{"formula": "HfZrN2O", "sg": "No. 8", "xc": "PBE", "remark": "doubtful: it includes the strain energy of another functional's geometry", "mixing energy relative to Hf2N2O and Zr2N2O in the Cm structure [meV/atom]": -1.16}